Simulation summary

When a Ga atom (bonded to 4 O at 1.83 to 1.92 Å) in amorphous InGaZnO4 (defect-free, quenched sample 2) is calculated with HSE06 on r²SCAN geometries (remark: such values missed their lab check; a learned potential made the glass), the ⁷¹Ga quadrupolar coupling constant C_Q is 29.2 MHz.